## B2 Ba1 O13 S3 in Pnma, #62
r2SCAN with spin–orbit coupling results
valence spin splitting: 0.00 meV
valence spin splitting coefficient α: 0.00 eV Å
conduction spin splitting: 0.00 meV
conduction spin splitting coefficient α: 0.00 eV Å